We ran PET-OMAD-S (machine-learned potential) on In5P4Sb in Imm2 and found that its Debye temperature Θ_D from the average sound velocity is 254.9 K.

When Mg₆SeTe₅ in R3 ((101̄0) in-plane biaxial strain of +1%) is calculated with PET-OMat-S (machine-learned potential), the strain-induced change in total energy is 1.222 meV per atom and the mean in-plane stress σ_∥ (positive = tensile) is 0.577 GPa.

We ran MS0 on ordered PtSi₀.₅Ge₁.₅ in P3m1 and found that its V/N is 21 A^3/atom.

We ran GFN1-xTB (tight binding) on W3SSe5 in P3m1 and found that its V/N is 18 A^3/atom.

We ran hybrid DFT (HSE06) on AuPt₄Ba in P6̄m2 and found that its longitudinal wave velocity of the polycrystalline aggregate is 3.841 km/s, its transverse elastic wave velocity in the polycrystal is 2.001 km/s and its Debye temperature Θ_D from the average sound velocity is 246.8 K.

We ran N12 on SnZnCa in C2/m and found that its computed band gap is 0.0 eV.

We ran DFT (PBEsol) on Zn₃Hg₂MgO₆ in P3m1 and found that its modulus of rigidity (Hill average) is 21.75 GPa, its isotropic Young's modulus in the Voigt–Reuss–Hill (VRH) scheme is 61.44 GPa, its elastic stiffness constant C11 is 140.5 GPa, its elastic stiffness constant C12 is 94.25 GPa, its elastic stiffness constant C13 is 95.39 GPa and its elastic stiffness constant C33 is 225.9 GPa.

We ran rVV10 on Al₃Ga₃TeSe₂S₃ in P31m ((0001) in-plane biaxial strain of -1%) and found that its frequency of the lowest Γ-point optical mode (negative values denote imaginary frequencies) is 65.58 cm^-1.

We ran hybrid DFT (HSE06) on Y₃MgN in Pm3̄m (remark: doubtful: it includes the strain energy of another functional's geometry) and found that its enthalpy of formation is -0.8 eV atom⁻¹.

We ran r²SCAN+D3(BJ)-ATM on Mg2Cd3S5 in Imm2 (+2% biaxial strain in the (100) plane, other dimensions held) and found that its computed band gap is 2.1 eV.

We ran DFT (PBEsol) on NbAl in Fd-3m (on the lattice of WAl) and found that its frequency of the lowest Γ-point optical mode (negative values denote imaginary frequencies) is 220.8 cm^-1, its electron-phonon coupling constant λ is 0.540 and its electron MFP at 300 K is 4.688 nm.

When ordered Si₀.₇₅Ge₀.₂₅SSe in P1 is calculated with DFT (PBEsol), the hole effective mass m_h* harmonically averaged over directions is 0.796 m0, the modulus of rigidity (Hill average) is 15.76 GPa, the isotropic Young's modulus in the Voigt–Reuss–Hill (VRH) scheme is 38.53 GPa, the Γ-point frequency of the computational cell's topmost phonon branch is 517.7 cm^-1, the mixing energy relative to GeSSe and SiSSe in the Cc structure is -1.861 meV per atom and the ν_H is 0.223.